ordered Hf<sub>0.25</sub>Zr<sub>0.25</sub>Ti<sub>0.5</sub>S<sub>2</sub>, two-dimensional structure
functional: optB88-vdW
ionization energy: 6.4 eV

Sc<sub>6</sub>Pd<sub>5</sub>In (No. 12), neutral Sc vacancy (next to 1 In, 7 Pd and 6 Sc), calculated in a cell of 24 atoms
functional: rev-vdW-DF2
density of states within about 0.4 eV of the Fermi level: 0.729 states/eV per atom